Simulation summary

r²SCAN predicts that Sc6Bi2As in P-62m has a plasma energy of 1.30 eV, an rms band velocity at the Fermi level of 1.74 ×10⁵ m/s, a figure of merit ρ0λ of 53.5 ×10⁻¹⁶ Ω m², a lowest plasma frequency ωp of 1.24 eV, a highest plasma frequency ωp in any direction of 1.42 eV and a ρ0λ along the best axis of 48.3 ×10⁻¹⁶ Ω m².
r²SCAN gives FrLi(NH2)2 in P6_222 an average net Bader charge per Fr atom of 0.81 e, an average net Bader charge per Li atom of 0.89 e, an average net Bader charge per N atom of -1.38 e and an average net Bader charge per H atom of 0.26 e.
r²SCAN predicts that Sc2Pd3Si in P6_3/mmc has an interband contribution to ε2 at 0.5 eV of 75, an interband contribution to ε2 at 0.75 eV of 58, an interband contribution to ε2 at 1 eV of 36, an interband contribution to ε2 at 1.25 eV of 29, an interband contribution to ε2 at 1.5 eV of 24 and an interband contribution to ε2 at 2 eV of 21.
r²SCAN gives Nb2Co5Ir in Amm2 a log-log slope of magnetic moment versus volume of 3.39 and a bulk modulus of elasticity of 205 GPa.